Computed values

| Compound | System | Method | Remark | Quadrupole coupling eQVzz/h of ⁹¹Zr [MHz] |
|---|---|---|---|---|
| monoclinic ZrO₂ | O-site vacancy next to substitutional Ta on the Zr site, charge 0, spin 1/2, on the O site with 4 Zr at a mean 2.21 Å, about C1 symmetry, nucleus: Zr with 6 O at 2.04 to 2.31 Å, 3.32 Å from the atom with the most spin | r²SCAN on HSE06 geometries | not checked against measurements | -27.3 |